Crystal & Case & Method & Remark & Result \\
\hline
the reaction Al(CH3CH(CH2)CH3)2(EtCp)* → Al(CH3CH(CH2)CH3)(EtCp)* + CH3CH(CH2)CH3* on Al-terminated Ni2Al3(10-11) & - & harmonic transition-state theory on r2SCAN+rVV10//rev-vdW-DF2 & the same calculation in rev-vdW-DF2 missed its lab check on barriers; the barrier may be too low, as DFT didn't follow the whole path & log10 of the reaction probability per collision from the gas (300 °C) 0.0 \\
otherwise clean GaAs(110) & reaction In(CH3)2* → InCH3* + CH3(g) (desorption of a radical) at a surface As atom, 1.35 nm² cell & r2SCAN+rVV10 & not checked against measurements & desorption energy 2.10 eV \\